Simulation summary

Crystal; Symmetry; Case; Theory; Remark; Result
Cl-capped Ge(111) (Cl:Ge = 1:1 in the top layer) carrying 7.2 adsorbed O per nm²; -; reaction O(g) → O(surface), lateral cell area of 1.25 nm²; rev-vdW-DF2//r²SCAN+rVV10; "r2SCAN+rVV10 missed its lab check on metals; a rebuilt layer, which a real surface needn't reach"; mean reaction energy (from zero up to this coverage) -5.21 eV
one Sr interstitial in porous carbon-doped oxide (SiCOH) with a methyl-to-Si ratio of 2/3; -; charge state q = +2, electron chemical potential at midgap, average over the cells' most stable sites; PBEsol on r²SCAN geometries; "not checked against measurements; the glass is a bond-switching model"; "solution energy (against bulk Sr) -1.01 eV; solution energy (against a free Sr atom) -2.82 eV"
oxygen-modified monolayer MoS2 with 5.7 O per nm²; -; recoil ejection of S from the surface, kick along the outward normal to the S atom, which has 2 S-Mo and 1 S-S bonds to the surface and lies 4.55 Å below the highest atom, 1.40 nm² cell at 0 K, one trajectory after a recoil of 6.802 eV; r²SCAN molecular dynamics; -; "kinetic energy of the S along the normal (at 96.85 fs) 1.02 eV; kinetic energy of the S along the normal (at 117.7 fs) 0.98 eV; kinetic energy of the S along the normal (at 138.7 fs) 0.94 eV"
the reaction Ir(EtCp)(chd)* → Ir(EtCp)* + chd* on Ir(211) precovered with 5.5 H per nm²; -; 1.82 nm² cell, chd: 1,3-cyclohexadiene; r²SCAN+rVV10//rev-vdW-DF2; "the same calculation in rev-vdW-DF2 missed its lab check on clean surfaces' barriers; an adsorbate's ring lies on the surface, and has nearly left its metal; DFT didn't follow the whole path; the saddle is mainly another motion than the bond's breaking"; activation barrier from the adsorbed reactant 1.57 eV
gaseous Zn(OAc)2; -; name: bis(acetato)zinc; binary-encounter-Bethe (BEB) theory on Hartree-Fock orbitals with an ωB97M-V threshold; this method missed its lab check; peak total electron-impact ionization cross section 15.8 Å²
the reaction Al(CH3)3* → Al(CH3)2* + CH3* on Mo(321) precovered with 3.0 (CH3)3CN per nm²; -; 1.67 nm² cell; harmonic transition-state theory on r²SCAN+rVV10//rev-vdW-DF2; "the same calculation in rev-vdW-DF2 missed its lab check on clean surfaces' barriers; it may split as it lands; the layer has a lower arrangement that the search missed; the layer rearranges into a higher form than its reference, and a lower one may exist; the search may have missed a lower arrangement of the layer; may be too fast, as any rise to the separated fragments isn't counted"; "log10 of the forward rate constant in s⁻¹ (200 °C) 10.4; log10 of the forward rate constant in s⁻¹ (300 °C) 10.8; log10 of the forward rate constant in s⁻¹ (400 °C) 11.1"
cubic MgZn3Se4; P-43m; La at the Mg position, atomically ordered alloy, growth limit most favourable to defect formation, lanthanum and magnesium chemical potentials of -3.31 and -1.26 eV, respectively, measured from the elements; r²SCAN with HSE06 band edges + a hydrogenic model with r²SCAN's band mass; not checked against measurements; formation energy with Fermi level at valence band top (charge 0) 2.69 eV
protonolysis reaction Si(CH3)3(OH)(g) + H2O(g) → Si(CH3)2(OH)2(g) + CH4(g); -; -; ωB97M-V//ωB97X-D3(BJ); this method missed its lab check on activation energies; activation enthalpy at 298 K (from separated reactants, singlet path) 174.6 kJ/mol
gaseous YH(OiPr)2; -; name: hydridodiisopropoxoyttrium; ωB97M-V//ωB97X-D3(BJ); -; "change in the cation's energy on relaxing from the neutral's geometry (the cation is rearranged) -1.95 eV; change in the anion's energy on relaxing from the neutral's geometry -0.25 eV"
alpha-quartz GeO2; P3_121; pair made of N at the O position and a H interstitial, charge +1, spin 1/2, about C1 symmetry, nucleus: N with 1 H at 1.04 Å and 2 Ge at 1.91 to 1.92 Å, part of the defect and with the most spin; HSE06; -; "isotropic ¹⁴N hyperfine coupling a 40.2 MHz; axial ¹⁴N hyperfine coupling b (A∥ = a + 2b) 43.6 MHz; quadrupole coupling eQVzz/h of ¹⁴N 3.58 MHz; field-gradient asymmetry η 0.14; net spin on the atom (in its Voronoi cell) 0.866 electrons; net s spin on the atom (in its PAW sphere) 0.026 electrons"
hydroxyl-terminated α-Al2O3(0001) (15.3 μ-OH/nm²); -; "band of the Hf-O stretch of O bonded to two Al and Hf (mixed with the Al-O stretch of O bonded to two Al and Hf; one mode per cell) at the reacting site before the step O-HfCl3* + H2O → O-HfCl2(OH)* + HCl (earlier: HfCl4 binds at O-H and loses Cl as HCl), lateral cell size 1.4 nm²"; r²SCAN+rVV10; not checked against measurements; infrared intensity (per cell, field normal to the surface) 120 km/mol
a shorted capacitor of polar (Pca21) Hf0.5Zr0.5O2 (001) between Ti-ended TiN(111) electrodes; -; 8 cation planes thick, ordered alloy, rock-salt TiN strained to fit the film, abrupt single-domain model, polarization counted from cubic fluorite, with Nb in place of the metal of the electrode's first plane at its top interface; PBEsol on r²SCAN+rVV10 geometries; "not checked against measurements; such voltages were far off in lab checks, mostly with the wrong sign"; built-in voltage (top electron barrier minus bottom, at zero displacement field) 0.62 V
Al on Si's site with added H near the interface of SiO2 on the polar faces of 4H-SiC; -; 0.6 Å into the 4H-SiC from interface 1, the Si face, (0001), of 4H-SiC against SiO2; HISS; "one site in one model; its depth differs with its charge; not checked against measurements"; passivation reaction energy (negative if exothermic) exchanging atoms with H2 molecules (Fermi level at mid-gap of 4H-SiC) -0.33 eV
bare Pd(111) surface; -; "C atom (bonded to O and 2 C, and to Pd of the surface; C-O 1.35 Å, C-C 1.43 to 1.52 Å, C-surface Pd 2.16 Å) of intact adsorbed hexafluoroacetylacetone (enol), adsorbed at an areal density of 0.95/nm²"; PBEsol ΔSCF on r²SCAN+rVV10 geometries; its lab check passed, but had no case like this; core-level C 1s binding energy (from the Fermi level, calibrated to one measured line) 286.00 eV
Ta(CH3)3Cl2* → Ta(CH3)3Cl* + Cl* on the Si-terminated TaSi2(10-12) surface with 3.9 N(CH3)2/nm² preadsorbed; -; simulation cell of 1.53 nm² in the surface plane; harmonic transition-state theory on rev-vdW-DF2; "this method missed its lab check on clean surfaces' barriers; may be too fast, as any rise to the separated fragments isn't counted"; "log10 of the forward rate constant in s⁻¹ (200 °C) -2.3; log10 of the forward rate constant in s⁻¹ (300 °C) 0.1; log10 of the forward rate constant in s⁻¹ (400 °C) 1.9; log10 of the reaction probability per collision from the gas (300 °C, if the layer doesn't block it) -13.3"
gaseous InMe; -; name: methylindium; binary-encounter-Bethe (BEB) theory on G0W0 levels//ωB97X-D3(BJ); this method missed its lab check; peak total electron-impact ionization cross section 8.44 Å²